Calculated properties

At the r2SCAN level, Eu2VO4 [I4/mmm] shows a bulk modulus K of 165 GPa.

According to HSE06, Li3CuSe2 [Ibam] has a computed E$_g$^dir of 3.15 eV.

According to r2SCAN+U, TcMnO$_4$ [#2] has a volume of 11.1 Å3/atom.

According to r2SCAN, Be$_2$CaN$_2$ [#140] has an elastic shear modulus of 70 GPa and a Young's modulus of elasticity of 176 GPa.

According to HSE06, LuAuTe2 [P3m1] has a computed E$_g$^dir of 1.31 eV.

At the r2SCAN+rVV10 level, CoKCl$_3$ [#221] shows a mass density of 3.00 g/cc and a cohesion energy of 3.48 eV atom⁻¹.

According to HSE06, on r2SCAN+rVV10's cells, half-Heusler LiZnAs [F-43m] has a ΔE$_g$ (HSE06) at 1% in-plane tensile strain of -100 meV.

According to PBE, chalcopyrite SnMgAs$_2$ has a formation energy per atom of -0.31 eV atom⁻¹.